r2SCAN predicts that Ba3WO6 (Fm-3m) has a ΔH_f of -2.8 eV/atom.

r2SCAN+rVV10 gives Cs2Hg5Br2Cl10 (C2/m) a ΔH_f of -1.1 eV/atom.